Computed values

Li atom occupying an Ta site in amorphous TaC, unweighted average over sites
functional: r2SCAN meta-GGA
remark: not checked against measurements; a learned potential made the glass; some hops don't start from their lowest state; only 2 sites gave a value; sites were chosen for an easy hop of the host's atom
vacancy binding energy, Eb, with a neighbouring Ta vacancy (positive if attractive): -0.15 eV

Zn atom occupying an Ta site in amorphous Ta50Si20N30, unweighted average over sites
functional: r2SCAN meta-GGA
remark: not checked against measurements; a learned potential made the glass; sites were chosen for an easy hop of the host's atom
vacancy binding energy, Eb, with a neighbouring Ta vacancy (positive if attractive): 0.13 eV